B2 CsI: theory against experiment

Lattice thermal conductivity at 300 K. In the lab it is 1.05 W/(m K) (thermal conductivity, CsCl type, 300 K). Calculations give 1.1 W/(m K) with r2SCAN+rVV10.

C44. Experiment gives 6.29 GPa (CsCl type, single crystal, 298 K, adiabatic), 6.2 GPa (cesium chloride, single crystal) and 6.3 GPa (293 K). Calculations give 1.3 GPa with RPBE, 7.94 GPa with r2SCAN+D3(BJ), 4.4 GPa with HSE06 hybrid DFT, 6.6 GPa with r2SCAN meta-GGA, 5.98 GPa with MS2, 8.4 GPa with optB88-vdW, 4.1 GPa with DFT (PBE), 6 GPa with vdW-DF2, 5.8 GPa with revPBE+D3, 7.2 GPa with DFT (PBEsol), 4.6 GPa with PBE0, 10.48 GPa with DFT-LDA, 2.68 GPa with SevenNet-0 (machine-learned potential) and 8.7 GPa with optB86b-vdW.

C11. Experiment gives 24.34 GPa (single crystal, 298 K), 24.5 GPa (single crystal, 293 K, ultrasonic) and 24.46 GPa (CsCl type, single crystal, 298 K). Calculations give 21.9 GPa with revTPSS, 21.1 GPa with AM05, 21.9 GPa with HSE06 hybrid DFT, 25.1 GPa with vdW-DF-cx, 29.7 GPa with DFT-LDA, 26.9 GPa with r2SCAN+rVV10, 23.8 GPa with r2SCANh, 24.2 GPa with r2SCAN meta-GGA, 21.9 GPa with PBE0, 24.9 GPa with DFT (PBEsol), 18.6 GPa with BLYP, 19.8 GPa with BEEF-vdW, 25.14 GPa with PET-OMAD-S (machine-learned potential) and 21.2 GPa with DFT (PBE).

Band gap. In the lab it is 6.4 eV (host lattice of activated phosphor) and 6.3 eV (B2 (CsCl-type)). Calculations give 5.64 eV with GW (G0W0 from PBEsol), 4.48 eV with SCAN, 3.84 eV with DFT (PBEsol), 5.57 eV with GW (G0W0 from PBE), 4.77 eV with HSE06 hybrid DFT, 6.59 eV with evGW0, on the r2SCAN+rVV10 structure, 5.40 eV with PBE0, 5.48 eV with GW (G0W0 from LDA), 3.69 eV with DFT (PBE), 6.09 eV with G0W0 from r2SCAN, plus r2SCAN's shift by spin-orbit coupling, on the r2SCAN+rVV10 structure, 4.01 eV with vdW-DF-cx, 3.82 eV with rev-vdW-DF2, 5.36 eV with B3LYP, on the r2SCAN+rVV10 structure and 3.80 eV with DFT-LDA.

Cohesive energy. Measurements give 124.7 kcal/mol, or 2.704 eV per atom, 126.5 kcal/mol, or 2.743 eV per atom, 128.3 kcal/mol, or 2.782 eV per atom (298 K) and 534 kJ/mol, or 2.77 eV per atom (heats of formation). Calculations give 2.93 eV/atom with diffusion Monte Carlo on cohesion (with LDA's fixed nodes), 2.89 eV/atom with AFQMC, on the r2SCAN+rVV10 structure, 2.55 eV/atom with DFT (PBE), 2.92 eV/atom with r2SCAN+rVV10, 2.75 eV/atom with r2SCAN meta-GGA, 2.89 eV/atom with AFQMC on cohesion (with the RPA's size correction) and 2.88 eV/atom with diffusion Monte Carlo, on the r2SCAN+rVV10 structure.

Melting point. Measurements give 621 °C, or 894 K (simple cubic). Calculations give 695.5 K with r2SCAN meta-GGA.